* TiRuTe (titanium ruthenium telluride) (F-43m): DFT (r2SCAN) electron effective mass m* 0.65 mₑ
* NbHf3O8 (niobium hafnium oxide) (C222), +2.4% uniaxial strain along [100]: DFT (PBEsol) V/N 13.6 A^3/atom
* cubic silver tantalate, +3% biaxial strain in the (001) plane: HSEsol computed Eg (direct) 3.343 eV
* PbCrGeO5 (C2/c): PBE+U cell parameter a 6.912 Å, length of lattice vector b 9.080 Å, c 7.252 Å, angle between the a and c axes of the conventional cell 114.0 deg
* In3AlN4 (indium aluminum nitride) (Pm), +2% uniaxial strain along [100], other dimensions held: DFT (PBEsol) computed energy band gap 0.23 eV
* Al2SeS, atomically thin sheet: PBE+D3(BJ) computed Eg (direct) 2.718 eV
* intermetallic HfMn (P-6m2): LAK (remark: not the ground state) DOS near EF (about ±0.2 eV) 0.512 states/eV per atom, average Fermi velocity 3.552 10⁵ m/s, spin polarization around the Fermi energy 4.70 %, maximum local spin moment 3.945 μB
* Na2LiAg2F5 (sodium lithium silver fluoride) (Imm2), at 6 GPa: HSE06@PBE computed Eg (direct) 3.315 eV
* gamma-CuBr (F-43m), +1% uniaxial strain along [111]: DFT (PBEsol) E_strain 0.186 meV/atom
* rhombohedral moly disulfide, +1% biaxial strain in the (0001) plane: DFT (PBE) (remark: doubtful) electron effective mass m* 0.67 mₑ; vs expt.: MoS2 (P63/mmc): electron mass = 0.85 m_e (approximate, electron-doped surface layer, density of order 1e13 cm-2, ARPES)
* wurtzite indium mononitride (P63mc), +1% biaxial strain in the (0001) plane: DFT (PBEsol) E_strain 2.151 meV/atom, average of the two in-plane principal stresses (tension taken as positive) 2.444 GPa
* TiSi3O8 (C2), on the lattice of GeSi3O8: DFT (PBE) mean nearest-neighbour distance 1.644 Å, average Ti-site bond length (4 nearest neighbors) 1.814 Å
* Zr5SnN6 (C2/m): DFT (PBEsol) average Zr-site bond length (6 nearest neighbors) 2.299 Å
* Li2TaNbO6 (lithium tantalum niobium oxide) (C2), -2.25% biaxial strain in the (001) plane: AM05 computed energy band gap 3.60 eV
* zinc-blende carborundum: DFT (PBE) energy relative to the R3m phase -0.20 meV/atom
* GaSb3N4 (P-43m): DFT (PBE) formation energy per atom 0.75 eV per atom
* SnSiSe4 (P2): PBE+D3(BJ) formation energy per atom -0.25 eV per atom
* InGaZnO4 (R3m), -1% uniaxial strain along [11-20]: DFT (PBEsol) V/N 11.7 A^3/atom
* GeSi3O8 (C2), on the lattice of SnSi3O8: DFT (PBEsol) (remark: doubtful) directionally averaged hole effective mass (harmonic mean) 2.367 mₑ
* ScInTe3 (scandium indium telluride), atomically thin sheet: MACE-MPA-0 (machine-learned potential) (remark: without LO-TO splitting) ω_max(Γ) 206 cm^-1
* In2PbP2 (indium lead phosphide) (Cmcm), -0.8% uniaxial strain along [100]: DFT (PBEsol) V/N 24.1 A^3/atom
* GaAlSb2 (gallium aluminum antimonide) (P3m1), +1.5% uniaxial strain along [11-20], other dimensions held: DFT (PBEsol) E_strain 1.798 meV/atom, uniaxial stress (tension positive) 1.383 GPa
* Sr2TiSnO6 (I4/m), -1.2% biaxial strain in the (001) plane: DFT (PBE) cell parameter a 5.582 Å, c 8.178 Å, calculated density 5.706 g/cm³, mean nearest-neighbour distance 2.106 Å, shortest bond length from Sn to its first coordination sphere 2.052 Å, longest Sn–neighbour distance in the first coordination sphere 2.088 Å
* Fe3Co2 (I4/mmm), +0.75% biaxial strain in the (001) plane: revPBE total magnetic moment per atom 2.28 μ_B/atom
* InB3O6 (C2): LAK (remark: doubtful: it includes the strain energy of another functional's geometry) formation energy per atom -2.44 eV per atom
* GaAlAsSb (R3m): PBE+D4 (remark: doubtful) arithmetic mean of the Voigt and Reuss shear moduli 32.10 GPa, Hill Young's modulus EH 81.44 GPa, elastic stiffness coefficient c11 104.3 GPa, elastic stiffness coefficient c12 39.23 GPa, elastic stiffness coefficient c13 30.49 GPa, elastic stiffness coefficient c33 119.0 GPa
* CoCuRh4O8 (cobalt copper rhodium oxide) (F-43m), -2.25% uniaxial strain along [001], other dimensions held: DFT (PBEsol) mean nearest-neighbour distance 1.964 Å, shortest bond length from Co to its first coordination sphere 1.918 Å, longest Co–neighbour distance in the first coordination sphere 1.918 Å
* Al2Ga4P3As3 (P1), -2% uniaxial strain along [010]: r2SCAN+D3(BJ)-ATM V/N 21.1 A^3/atom
* CoNi2Cu (C2/m): DFT (PBE) total magnetic moment per atom 0.69 μ_B/atom
* intermetallic PtCuTi (F-43m): MACE-MPA-0 (machine-learned potential) wavenumber of the lowest-lying optical phonon at the Brillouin zone centre (negative if imaginary) 107.7 cm^-1
* Pb4S3Se (Cmmm), -1.5% biaxial strain in the (001) plane: hybrid DFT (HSE06) computed Eg (direct) 0.845 eV
* HfNbTi2Si4 (hafnium niobium titanium silicide) (Pmmm), at 7.5 GPa: RPBE DOS near EF (about ±0.2 eV) 0.539 states/eV per atom